- cubic ScPdAuAl in #216: r2SCAN nearest-neighbour bond length d(Pd–Al) 2.79 Å, nearest-neighbour bond length d(Sc–Au) 2.79 Å
- trigonal Cs3Na2LaF9 in #164: r2SCAN nearest-neighbour bond length d(Na–F) 2.25 Å, nearest-neighbour bond length d(La–F) 2.31 Å, nearest-neighbour bond length d(Cs–F) 3.11 Å
- rhombohedral La2CrAl3 in #166: r2SCAN nearest-neighbour bond length d(Cr–Al) 2.84 Å, smallest lanthanum–lanthanum separation d_min 3.31 Å
- orthorhombic Ca3Zn4 in #71: r2SCAN smallest zinc–zinc separation d_min 2.50 Å, nearest-neighbour bond length d(Ca–Zn) 3.07 Å